Simulation summary

At the HSE with spin-orbit coupling, exact exchange interpolated by composition level, Ga3InAs4 (strain: +1.1%) shows an energy offset of the lowest satellite valley (X or L) of 0.580 eV. At the HSE with spin-orbit coupling, exact exchange interpolated by composition level, Ga2In2As3Sb (strain: −2%) shows an energy offset of the lowest satellite valley (X or L) of 0.472 eV. According to HSE with spin-orbit coupling, exact exchange interpolated by composition, InSb (strain: +0.5%) has an energy offset of the lowest satellite valley (X or L) of 0.726 eV. According to HSE with spin-orbit coupling, exact exchange interpolated by composition, InAs (strain: +0.8%) has an energy offset of the lowest satellite valley (X or L) of 1.20 eV. According to HSE with spin-orbit coupling, exact exchange interpolated by composition, In4AsP3 (strain: +1.8%) has an energy offset of the lowest satellite valley (X or L) of 0.915 eV. According to HSE with spin-orbit coupling, exact exchange interpolated by composition, GaIn3As4 at −1.6% strain has an energy offset of the lowest satellite valley (X or L) of 0.566 eV.